We ran r2SCAN on GaSi3P (Cc) and found that its formation enthalpy is -0.11 eV per atom.

When LiAgMoO4 (Imma) is calculated with r2SCAN, the formation enthalpy is -1.77 eV per atom.

We ran r2SCAN on AcPO4 (Cmcm) and found that its formation enthalpy is -3.30 eV per atom.

When Ta2O3Cl4 (C2/m) is calculated with r²SCAN+D4, the formation enthalpy is -2.35 eV per atom.

When ordered NaBr0.4Cl0.6 (R-3m) is calculated with r2SCAN, the formation enthalpy is -1.98 eV per atom.

We ran PBEsol on Mg2ZnGa (Fm-3m) and found that its formation enthalpy is -0.10 eV per atom.

When Li2Zn3H (P-3m1) is calculated with r2SCAN, the formation enthalpy is -0.16 eV per atom.

We ran HSE06+D3 on SnGeI4 (P21) and found that its formation enthalpy is -0.38 eV per atom.

When InTa2S4 (R-3m) is calculated with r²SCAN+rVV10, the formation enthalpy is -1.10 eV per atom.

We ran r2SCAN on Mg4BeSi10O25 (Cc) and found that its formation enthalpy is -3.00 eV per atom.

When YZrP (Pnma) is calculated with r2SCAN, the formation enthalpy is -1.15 eV per atom.

When InNb2NCl2 (P-3m1) is calculated with PBEsol, the formation enthalpy is -0.97 eV per atom.

When LiLaSn (F-43m) is calculated with r2SCAN, the formation enthalpy is -0.60 eV per atom.

We ran r²SCAN+rVV10 on BiZnF6 (P4/m) and found that its formation enthalpy is -2.25 eV per atom.

Measurements on CuInSe2 (I-42d) find a formation enthalpy of -200 kJ/mol, or -0.52 eV/atom. When chalcopyrite copper indium selenide (I-42d) is calculated with r²SCAN+rVV10, the formation enthalpy is -0.54 eV per atom.

We ran r²SCAN+rVV10 on RbAuP (Cmce) and found that its formation enthalpy is -0.54 eV per atom.

When Li2ThCl6 (C2/m) is calculated with r²SCAN+rVV10, the formation enthalpy is -2.33 eV per atom.

We ran r2SCAN on K3Pd7B2 (R-3m) and found that its formation enthalpy is -0.23 eV per atom.

We ran r²SCAN+rVV10 on Li2TiGeO5 (P1) and found that its formation enthalpy is -2.42 eV per atom.

When LiPt2Cu (P-6m2) is calculated with r2SCAN, the formation enthalpy is -0.39 eV per atom.

When Cd8Te7Cl2 (Cm) is calculated with r²SCAN+rVV10, the formation enthalpy is -0.62 eV per atom.

When RbAlTe2 (C2/c) is calculated with r2SCAN, the formation enthalpy is -0.97 eV per atom.

When Mg2Ni3Si (R-3m) is calculated with r2SCAN, the formation enthalpy is -0.44 eV per atom.

We ran r2SCAN on BaCd2Pb2 (I4/mmm) and found that its formation enthalpy is -0.39 eV per atom.

When Na2Li2BaP2 (R-3m) is calculated with r²SCAN+rVV10, the formation enthalpy is -0.82 eV per atom.

When ordered Mg0.5Hg0.5O (R-3m) is calculated with r²SCAN+rVV10, the formation enthalpy is -1.74 eV per atom.

When TaTc2Ga (Fm-3m) is calculated with PBEsol, the formation enthalpy is -0.27 eV per atom.

When HfVSi (P4/nmm) is calculated with r2SCAN, the formation enthalpy is -0.78 eV per atom.

When BaAuGe (P6_3/mmc) is calculated with r2SCAN, the formation enthalpy is -0.72 eV per atom.

When Rh3Pd3AsTe2 (P-62m) is calculated with PBE, the formation enthalpy is -0.30 eV per atom.

We ran r2SCAN on Ba2CaNb3O9 (P-3m1) and found that its formation enthalpy is -3.06 eV per atom.

When Nd2Ti2O5Se2 (Cmmm) is calculated with r2SCAN, the formation enthalpy is -3.06 eV per atom.